With r2SCAN meta-GGA, we obtain for BaAgZnF6 [C2] a Weiss temperature θW of 1.5 K.
Calculations on indium(II) telluride [C2/m, monoclinic] with r²SCAN+rVV10 yield an electron effective mass at 15° from the c axis of 0.098 mₑ, an electron effective mass along b of 0.11 mₑ and a me* (15° from a*) of 0.31 mₑ. Experiment gives InTe (tetragonal, I4/mcm) an electron mass of 0.09 m_e.
Calculations on Zr4GeSb [P4/mcc, tetragonal] with r2SCAN meta-GGA yield an orbital-resolved DOS at EF for Zr 4d (eV⁻¹ per Zr atom) of 0.48, an orbital-resolved DOS at EF for Ge 4s (eV⁻¹ per Ge atom) of 0.006, an orbital-resolved DOS at EF for Ge 4p (eV⁻¹ per Ge atom) of 0.081, an orbital-resolved DOS at EF for Sb 5s (eV⁻¹ per Sb atom) of 0.007 and an orbital-resolved DOS at EF for Sb 5p (eV⁻¹ per Sb atom) of 0.069.
Calculations on Rb2Sr2NpO6 [C2/m, monoclinic] with r2SCAN meta-GGA yield a magnetization M of 0.09 μB per atom.
Calculations on Rb2Lu2(Te4O10)(TeO3)2 [P-1] with r2SCAN meta-GGA yield a Te 5s electron count per atom (filled states) of 1.3, an occupied Te 5s band centre relative to the VBM of -7.88 eV, a Te 5p electron count per atom (filled states) of 1.9, an occupied Te 5p band centre relative to the VBM of -3.97 eV, an O 2p electron count per atom (filled states) of 5.0 and an occupied O 2p band centre relative to the VBM of -2.32 eV.
With r2SCAN meta-GGA, we obtain for Zr3SnC [Cmcm] a C_abs/V of a small sphere in water (400–700 nm) of 14 μm²/μm³ and a C_abs/V of a small sphere in water (700–1350 nm) of 6.1 μm²/μm³.
With HSE06 hybrid DFT, we obtain for TbBO3 [Ama2] (remark: 4f levels left out) a theoretical Eg^dir of 6.90 eV.
Calculations on K5USe5 [C2/m] with r²SCAN+rVV10 yield a closest U–Se contact distance of 2.72 Å and a closest K–Se contact distance of 3.10 Å.